First-principles data

formula & space group & theory & remark & result & measured \\
\hline
manganese tribromide & P$\bar{3}$1m & r2SCAN meta-GGA & - & largest atomic moment 4.42 μB; magnetisation 0.09 T; lead of parallel spins over the best other order -14 meV per magnetic atom & - \\
Cs$_{2}$CeHgI$_{6}$ & Fm$\bar{3}$m & r²SCAN+U & - & largest atomic moment 1.13 μB; magnetisation 0.05 T; size of the spin polarisation at Fermi level 14 %; lead of parallel spins over the best other order 15 meV per magnetic atom & - \\
Gd$_{4}$Cd$_{2}$As$_{5}$ & P$\bar{3}$m1 & r2SCAN meta-GGA & - & largest atomic moment 7.05 μB; magnetisation 0.00 T; size of the spin polarisation at Fermi level 0.0 %; lead of parallel spins over the best other order -7 meV per magnetic atom & - \\
V2CoRu & Fm-3m & DFT-LDA & - & largest atomic moment 1.09 μB; magnetisation 0.51 T; size of the spin polarisation at Fermi level 28 %; lead of parallel spins over the best other order 20 meV per magnetic atom & - \\
GdPd$_{8}$Bi & P4/m & r2SCAN meta-GGA & the magnetic order is undecided & largest atomic moment 7.01 μB; magnetisation 0.49 T; size of the spin polarisation at Fermi level 0.0 %; lead of parallel spins over the best other order 1 meV per magnetic atom & - \\
Cs$_{3}$CoO$_{4}$ & I$\bar{4}$2m & r²SCAN+U & - & largest atomic moment 2.37 μB; magnetisation 0.00 T; lead of parallel spins over the best other order -4 meV per magnetic atom & - \\
Cs2KNiO3 & P21/m & r2SCAN meta-GGA & - & largest atomic moment 1.66 μB; magnetisation 0.00 T; lead of parallel spins over the best other order -2 meV per magnetic atom & - \\
iron oxychloride & I4/m & r²SCAN+rVV10 & - & largest atomic moment 3.61 μB; magnetisation 0.00 T; lead of parallel spins over the best other order -292.9 meV per magnetic atom & - \\
rutile CrO2 & P42/mnm & HSE06 hybrid DFT & - & largest atomic moment 1.81 μB; magnetisation 0.84 T; lead of parallel spins over the best other order 66 meV per magnetic atom & saturation magnetisation 0.647 T (rutile, 293 K) \\
Cu$_{3}$ZrF$_{13}$ & Cm & r2SCAN meta-GGA & - & largest atomic moment 1.17 μB; magnetisation 0.00 T; lead of parallel spins over the best other order -205 meV per magnetic atom & - \\
UNiAs & P6$_{3}$/mmc & r2SCAN meta-GGA & - & largest atomic moment 2.34 μB; magnetisation 0.00 T; size of the spin polarisation at Fermi level 0.0 %; lead of parallel spins over the best other order -53 meV per magnetic atom & - \\
Ti$_{2}$NbPb & P4$_{2}$/mmc & r2SCAN meta-GGA & - & largest atomic moment 0.72 μB; magnetisation 0.32 T; size of the spin polarisation at Fermi level 9 %; lead of parallel spins over the best other order 0.9 meV per magnetic atom & - \\
Y6Fe9Co4Sb & I4/mcm & r2SCAN meta-GGA & the magnetic order is undecided & largest atomic moment 2.76 μB; magnetisation 0.00 T; size of the spin polarisation at Fermi level 0.0 %; lead of parallel spins over the best other order -3 meV per magnetic atom & - \\
double perovskite La$_{2}$MnCrO$_{6}$ & - & DFT (PBE) & - & largest atomic moment 3.02 μB; magnetisation 0.10 T; size of the spin polarisation at Fermi level 100 %; lead of parallel spins over the best other order -39 meV per magnetic atom & - \\
CsNiI$_{3}$ & P6$_{3}$/mmc & DFT (PBE) & - & largest atomic moment 1.26 μB; magnetisation 0.00 T; lead of parallel spins over the best other order -14 meV per magnetic atom & - \\
NiRhF6 & R-3 & DFT (PBE) & - & largest atomic moment 1.71 μB; magnetisation 0.35 T; size of the spin polarisation at Fermi level 97 %; lead of parallel spins over the best other order 17 meV per magnetic atom & - \\